Simulation summary

Al2S3 [R-3c], (0001) surface, 8.2 Å film / PBEsol / mean distance to the nearest neighbour 2.363 Å / distance between the film's outermost nuclei 5.551 Å / shortest distance between two atoms 2.305 Å
L21 MnNi2Ge, (110) facet, 4.1 Å film / PBE / mean distance to the nearest neighbour 2.461 Å / distance between the film's outermost nuclei 2.513 Å / shortest distance between two atoms 2.453 Å
AgCoNiAl3 [P3m1], (11-20) surface, 4.2 Å film / PBE / mean distance to the nearest neighbour 2.485 Å / distance between the film's outermost nuclei 2.855 Å / shortest distance between two atoms 2.424 Å
In3GaSe4 [Pm], sheet, 1 layer / PBE+D3(BJ) / mean distance to the nearest neighbour 2.589 Å / height between the outermost atoms 5.375 Å / lattice constant a 3.956 Å / lattice constant b 6.868 Å
Bi2ScSbSe2Te4 [Pm], sheet, 1 layer / PBE+D3(BJ) / mean distance to the nearest neighbour 2.890 Å / height between the outermost atoms 7.284 Å / lattice constant a 4.168 Å / lattice constant b 7.288 Å
CoAl4 [R-3m], (10-11) facet, 4.9 Å film / PBE / mean distance to the nearest neighbour 2.465 Å / distance between the film's outermost nuclei 3.797 Å / shortest distance between two atoms 2.360 Å
low cristobalite (silicon dioxide), (001) facet, 8.8 Å film / PBEsol / mean distance to the nearest neighbour 1.602 Å / distance between the film's outermost nuclei 7.874 Å / shortest distance between two atoms 1.529 Å
HfTiGe2Si2 [F222], (110) facet, 4.4 Å film / PBE / mean distance to the nearest neighbour 2.486 Å / distance between the film's outermost nuclei 3.772 Å / shortest distance between two atoms 2.433 Å
InGaPSb [P3m1], (11-20) facet, 8.5 Å film / PBE / mean distance to the nearest neighbour 2.522 Å / distance between the film's outermost nuclei 7.681 Å / shortest distance between two atoms 2.375 Å
ZrNb2 [Fmmm], (010) facet, 14.8 Å film / PBE / mean distance to the nearest neighbour 2.824 Å / distance between the film's outermost nuclei 12.56 Å / shortest distance between two atoms 2.718 Å
Sn2SeTe [R-3m], (11-20) surface, 6.5 Å film / PBEsol / mean distance to the nearest neighbour 2.932 Å / distance between the film's outermost nuclei 4.312 Å / shortest distance between two atoms 2.868 Å
FeNiAs4 [R-3m], (11-20) facet, 4.1 Å film / PBEsol (remark: doubtful) / mean distance to the nearest neighbour 2.347 Å / distance between the film's outermost nuclei 2.336 Å / shortest distance between two atoms 2.300 Å
B2 HfCo [Pm-3m], (110) surface, 11.2 Å film / PBE / mean distance to the nearest neighbour 2.643 Å / distance between the film's outermost nuclei 8.982 Å / shortest distance between two atoms 2.524 Å
CoPd [Pmmm], (110) facet, 4.2 Å film / PBEsol / mean distance to the nearest neighbour 2.455 Å / distance between the film's outermost nuclei 2.230 Å / shortest distance between two atoms 2.332 Å
NiCu2 [Immm], (010) facet, 9.0 Å film / PBE / mean distance to the nearest neighbour 2.498 Å / distance between the film's outermost nuclei 7.134 Å / shortest distance between two atoms 2.492 Å
LaCu2 [P6/mmm], (10-11) surface, 10.5 Å film / PBEsol / mean distance to the nearest neighbour 2.600 Å / distance between the film's outermost nuclei 7.973 Å / shortest distance between two atoms 2.418 Å
NiZnGaBi [P3m1], (11-20) facet, 4.1 Å film / LDA / mean distance to the nearest neighbour 2.371 Å / distance between the film's outermost nuclei 3.152 Å / shortest distance between two atoms 2.251 Å
monoclinic zirconium dioxide [P2_1/c], (001) facet, 5.3 Å film / PBE / mean distance to the nearest neighbour 1.997 Å / distance between the film's outermost nuclei 4.515 Å / shortest distance between two atoms 1.983 Å
Fe2CoPt [Cmcm], (001) facet, 8.1 Å film / PBEsol / mean distance to the nearest neighbour 2.438 Å / distance between the film's outermost nuclei 6.367 Å / shortest distance between two atoms 2.359 Å
PtCuSn2 [P-3m1], (10-10) surface, 10.6 Å film / LDA / mean distance to the nearest neighbour 2.617 Å / distance between the film's outermost nuclei 9.192 Å / shortest distance between two atoms 2.583 Å
vanadium mononitride [P6_3mc], (11-20) facet, 7.4 Å film / PBEsol / mean distance to the nearest neighbour 1.850 Å / distance between the film's outermost nuclei 6.099 Å / shortest distance between two atoms 1.816 Å
Sc3Al2N5 [Immm], (001) facet, 7.6 Å film / PBEsol / mean distance to the nearest neighbour 2.054 Å / distance between the film's outermost nuclei 5.916 Å / shortest distance between two atoms 1.982 Å
tricobalt boride [Pnma], (001) facet, 8.7 Å film / PBEsol / mean distance to the nearest neighbour 1.970 Å / distance between the film's outermost nuclei 7.579 Å / shortest distance between two atoms 1.911 Å
RuCuAl4 [R-3m], (11-20) facet, 4.1 Å film / PBEsol / mean distance to the nearest neighbour 2.440 Å / distance between the film's outermost nuclei 2.131 Å / shortest distance between two atoms 2.402 Å